crystal	space group	functional	result
orthorhombic calcium thallium lead nitride Ca7Tl2PbN2	Cmmm, #65	r2SCAN	Tl 6s PDOS per atom integrated over occupied states 1.6; occupied Tl 6s band centre relative to E$_{F}$ -6.32 eV; Tl 6p PDOS per atom integrated over occupied states 2.8; occupied Tl 6p band centre relative to E$_{F}$ -1.11 eV; Pb 6s PDOS per atom integrated over occupied states 1.7; occupied Pb 6s band centre relative to E$_{F}$ -7.94 eV
SbN$_{2}$Se$_{2}$	C2/m, monoclinic	r2SCAN+rVV10	avg. Bader charge (Sb) 1.12 e; avg. Bader charge (N) -0.01 e; avg. Bader charge (Se) -0.55 e
Mg$_{3}$MnIr$_{2}$	Fd-3m, cubic	r2SCAN	total magnetic moment per atom 0.0 μB/atom
Sr$_{2}$FeN$_{2}$	P-1, triclinic	r2SCAN shifted to the HSE06 gap	long-wavelength refractive index 2.54; high-frequency relative permittivity 6.45; n(589 nm) 3.03; double refraction at long wavelengths 0.204; optical anisotropy Δn (589 nm) 0.679; direct absorption edge (α = 1 μm⁻¹) 1.96 eV
Ag2SbS3	Imm2	r2SCAN+rVV10	product of resistivity and electron mean free path along the least favourable axis 203 ×10⁻¹⁶ Ω m²
Sc$_{11}$Ag$_{4}$In$_{9}$	Cmmm, orthorhombic	r2SCAN	average QTAIM atomic volume of Sc 13.0 Å^3; average QTAIM atomic volume of Ag 25.7 Å^3; average QTAIM atomic volume of In 30.2 Å^3
Sn$_{3}$(PO$_{4}$)$_{2}$	P2$_{1}$/c, monoclinic	r2SCAN	avg. Bader charge (Sn) 1.49 e; avg. Bader charge (P) 3.87 e; avg. Bader charge (O) -1.53 e
MgTiRh$_{2}$	P4/mmm, tetragonal	r2SCAN	Ti 3d PDOS per atom integrated over occupied states 2.7; occupied Ti 3d band centre relative to E$_{F}$ -3.00 eV; Rh 4d PDOS per atom integrated over occupied states 8.5; occupied Rh 4d band centre relative to E$_{F}$ -3.06 eV